| compound | case | functional | remark | result |
|---|---|---|---|---|
| amorphous mixed oxide of indium, gallium and zinc in the atomic proportions 5:1:6 | 90 O atoms, defect-free quenched configuration #7 | r2SCAN | not checked against measurements; a learned potential made the glass | mean initial-state O 1s binding-energy shift (of the 3 bonded to 1 Ga and 3 Zn, relative to the mean of all) 0.52 eV; mean initial-state O 1s binding-energy shift (of the 3 bonded to 2 In and 1 Ga, relative to the mean of all) 0.02 eV; mean initial-state O 1s binding-energy shift (of the 4 bonded to 2 In, 1 Ga and 1 Zn, relative to the mean of all) 0.10 eV; mean initial-state O 1s binding-energy shift (of the 8 bonded to 2 In and 1 Zn, relative to the mean of all) -0.21 eV; mean initial-state O 1s binding-energy shift (of the 19 bonded to 2 In and 2 Zn, relative to the mean of all) -0.07 eV; mean initial-state O 1s binding-energy shift (of the 4 bonded to 3 In and 1 Ga, relative to the mean of all) 0.33 eV |
| amorphous gallium-zinc oxide (5:1 Ga:Zn) | 102 O atoms, defect-free quenched configuration #5 | r2SCAN | not checked against measurements; a learned potential made the glass | mean initial-state O 1s binding-energy shift (of the 33 bonded to 2 Ga and 1 Zn, relative to the mean of all) -0.11 eV; mean initial-state O 1s binding-energy shift (of the 52 bonded to 3 Ga, relative to the mean of all) 0.15 eV; mean initial-state O 1s binding-energy shift (of the 6 bonded to 3 Ga and 1 Zn, relative to the mean of all) 0.22 eV; mean initial-state O 1s binding-energy shift (of the 3 bonded to 4 Ga, relative to the mean of all) -0.14 eV; mean initial-state O 1s binding-energy shift (of the 4 bonded to 1 Ga and 2 Zn, relative to the mean of all) -0.49 eV |
| InGaZnO4 quenched into the amorphous state at 3 K ps⁻¹ | 18 O atoms (those within 4 Å of the defect) at an O vacancy with one H 3.7 Å away (charge -1; as H on metal; the missing O was bonded to 1 In, 1 Ga and 2 Zn; the metals nearest to the vacant site are Ga at 1.2 Å, Ga at 1.7 Å, Ga at 2.8 Å, Zn at 3.0 Å and In at 3.3 Å) | r2SCAN | not checked against measurements; a learned potential made the glass; it may ionize in a larger cell; metals trap two of the electrons, and in HSE06 such forms are almost never as stable as charge +1; without the cell's charged background, about 0.2 eV higher per unit of positive charge | mean initial-state O 1s binding-energy shift (relative to the same atoms without the defect) -0.11 eV |
| amorphous indium-zinc oxide (1:2 In:Zn) | 11 O atoms (those within 4 Å of the defect) at an O vacancy (charge +2; the missing O was bonded to 3 Zn; nearest metals Zn at 2.1 Å, Zn at 2.2 Å, Zn at 2.8 Å, Zn at 2.8 Å and Zn at 3.2 Å) | r2SCAN | not checked against measurements; a learned potential made the glass; without the cell's charged background, about 0.2 eV higher per unit of positive charge | mean initial-state O 1s binding-energy shift (relative to the same atoms without the defect) 0.09 eV |